DFT-PBE predicts that a (0001)-oriented surface of C40 Si2Ta (t_film = 10.9 Å) (remark: doubtful: it includes the strain energy of another functional's geometry) has a surface energy γ of 2.32 J m-2. DFT-PBEsol gives a (11-20)-oriented surface of cobalt nickel silicide Co2NiSi6 in P-3m1 (t_film = 3.8 Å) a surface energy γ of 1.80 J m-2. PET-MAD-S 1.6 (machine-learned potential) gives a (11-20)-oriented surface of barium silver arsenide BaAgAs in P63/mmc (t_film = 4.6 Å) a surface energy γ of 0.74 J m-2. DFT (LDA) gives the (11-20) surface of HfSe in P-6m2 (5.2 Å film) (remark: doubtful: it includes the strain energy of another functional's geometry) a surface energy γ of 1.60 J m-2. DFT-PBEsol predicts that the (110) surface of RuCoAl2 in P4/mmm (10.3 Å film) has a surface energy γ of 2.46 J m-2. DFT (LDA) gives a (010)-oriented surface of cadmium antimonide CdSb in Pbca (t_film = 8.3 Å) (remark: doubtful: it includes the strain energy of another functional's geometry) a surface energy γ of 0.50 J m-2. MACE-MPA-0 (machine-learned potential) gives a (11-20)-oriented surface of 2H delafossite AlCuO2 (t_film = 7.2 Å) a surface energy γ of 1.29 J m-2. DFT-PBE predicts that a (110)-oriented surface of Li-Mg-Tl compound Li2MgTl in Fm-3m (t_film = 7.1 Å) (remark: doubtful: it includes the strain energy of another functional's geometry) has a surface energy γ of 0.61 J m-2. PET-OMat-S (machine-learned potential) gives a (11-20)-oriented surface of ordered Mg0.25Zn0.75S0.5Se0.5 in P3m1 (t_film = 6.0 Å) a surface energy γ of 0.35 J m-2. MACE-MPA-0 (machine-learned potential) predicts that a (001)-oriented surface of Ge2Si4W3 in C2/m (t_film = 13.5 Å) has a surface energy γ of 2.53 J m-2. DFT-PBEsol predicts that a (001)-oriented surface of orthorhombic SnTi3 (t_film = 4.7 Å) has a surface energy γ of 1.71 J m-2. DFT-r2SCAN predicts that a (100)-oriented surface of lead tin selenide PbSn4Se5 in I4/mmm (t_film = 6.3 Å) has a surface energy γ of 0.50 J m-2. PET-OMat-S (machine-learned potential) predicts that a (11-20)-oriented surface of ordered MgS0.5Se0.5 in P3m1 (t_film = 10.4 Å) has a surface energy γ of 0.45 J m-2. DFT-PBEsol predicts that a (11-20)-oriented surface of indium gallium aluminum antimonide InGaAlSb3 in P3m1 (t_film = 6.6 Å) has a surface energy γ of 0.54 J m-2. DFT-PBEsol gives a (0001)-oriented surface of 4H-Ag in P63/mmc (t_film = 12.1 Å) a surface energy γ of 0.97 J m-2. Measurements on Ag (Fm-3m) find a mean surface energy of 1.14 J/m² (crystal-vapour). DFT-PBE predicts that a (010)-oriented surface of ordered Ta0.5Nb0.5As0.5P0.5 in Imm2 (t_film = 6.8 Å) has a surface energy γ of 2.39 J m-2. DFT-PBE gives a (001)-oriented surface of cubic CNb (t_film = 11.2 Å) a surface energy γ of 1.45 J m-2. When CNb (Fm-3m) is measured, the mean surface energy is 2.35 J/m². DFT-PBEsol gives the (100) surface of marcasite-type RuAs2 in Pnnm (8.1 Å film) a surface energy γ of 2.27 J m-2. EAM (force field) predicts that a (11-20)-oriented surface of Co-Cu compound CoCu in R-3m (t_film = 6.2 Å) has a surface energy γ of 1.99 J m-2. DFT-r2SCAN gives a (001)-oriented surface of nickel indium antimonide Ni3In2Sb2 in C2/m (t_film = 15.4 Å) (remark: doubtful: it includes the strain energy of another functional's geometry) a surface energy γ of 0.97 J m-2. AM05 predicts that a (11-20)-oriented surface of ordered Ga0.5Al0.5As0.5Sb0.5 in R3m (t_film = 8.5 Å) (remark: doubtful: it includes the strain energy of another functional's geometry) has a surface energy γ of 0.54 J m-2. DFT-PBE predicts that a (100)-oriented surface of tetragonal O3SrTi in I4/mcm (t_film = 5.5 Å) (remark: doubtful: it includes the strain energy of another functional's geometry) has a surface energy γ of 0.82 J m-2. SevenNet-0 (machine-learned potential) gives the (110) surface of beta1-NiZn in P4/mmm (3.8 Å film) a surface energy γ of 1.41 J m-2. SevenNet-0 (machine-learned potential) predicts that the (111) surface of L12 LaPd3 in Pm-3m (4.8 Å film) has a surface energy γ of 0.94 J m-2.